Calculated properties

DFT (r2SCAN) gives rhombohedral nickel carbide an average Ni vibrational frequency ω_av of 200 1/cm and an average C vibrational frequency ω_av of 605 1/cm.
DFT (r2SCAN) gives Zr5Ga2C3 (space group #166) an average Zr vibrational frequency ω_av of 203 1/cm, an average Ga vibrational frequency ω_av of 113 1/cm and an average C vibrational frequency ω_av of 538 1/cm.
r²SCAN+rVV10 predicts that BiInS2 (space group R-3m) has an arithmetic mean of the phonon frequencies of 114 1/cm, a Debye temperature θ_D from the average phonon frequency of 219 K, a maximum phonon gap of 0 1/cm, a vibrational zero-point energy of 21.3 meV per atom and a c_V(298 K) of 0.249 kJ/(kg K).
r²SCAN+rVV10 gives Cs2Mn3Te4 (space group #72) an average Cs vibrational frequency ω_av of 54 1/cm, an average Mn vibrational frequency ω_av of 156 1/cm and an average Te vibrational frequency ω_av of 94 1/cm.
r²SCAN+U predicts that Ni2MnPtO8 (space group P2/m) has an arithmetic mean of the phonon frequencies of 389 1/cm, a Debye temperature θ_D from the average phonon frequency of 746 K, a maximum phonon gap of 14 1/cm, a vibrational zero-point energy of 72.3 meV per atom and a c_V(298 K) of 0.445 kJ/(kg K).
r²SCAN+rVV10 gives ordered ZnTe0.5Se0.5 (space group #160) an average Zn vibrational frequency ω_av of 143 1/cm, an average Te vibrational frequency ω_av of 124 1/cm and an average Se vibrational frequency ω_av of 152 1/cm.
r²SCAN+rVV10 predicts that ordered Mg0.25Hg0.75Te (space group #121) has an average Mg vibrational frequency ω_av of 226 1/cm, an average Hg vibrational frequency ω_av of 58 1/cm and an average Te vibrational frequency ω_av of 105 1/cm.
DFT (r2SCAN) predicts that Sc3RhO6 (space group #148) has an average Sc vibrational frequency ω_av of 286 1/cm, an average Rh vibrational frequency ω_av of 250 1/cm and an average O vibrational frequency ω_av of 448 1/cm.
r²SCAN+U gives Sr10FeRu4O20 (space group #87) an average Sr vibrational frequency ω_av of 134 1/cm, an average Fe vibrational frequency ω_av of 257 1/cm, an average Ru vibrational frequency ω_av of 262 1/cm and an average O vibrational frequency ω_av of 366 1/cm.
DFT (r2SCAN) predicts that PuH2CP2O6 (space group #12) has an average Pu vibrational frequency ω_av of 120 1/cm, an average H vibrational frequency ω_av of 1626 1/cm, an average C vibrational frequency ω_av of 779 1/cm, an average P vibrational frequency ω_av of 605 1/cm and an average O vibrational frequency ω_av of 490 1/cm.
DFT (r2SCAN) gives zabuyelite (Li2CO3) (space group C2/c) an average Li vibrational frequency ω_av of 426 1/cm, an average C vibrational frequency ω_av of 1020 1/cm and an average O vibrational frequency ω_av of 509 1/cm.
DFT (r2SCAN) predicts that SrRhTeO6 (space group #149) has an average Sr vibrational frequency ω_av of 127 1/cm, an average Rh vibrational frequency ω_av of 266 1/cm, an average Te vibrational frequency ω_av of 242 1/cm and an average O vibrational frequency ω_av of 454 1/cm.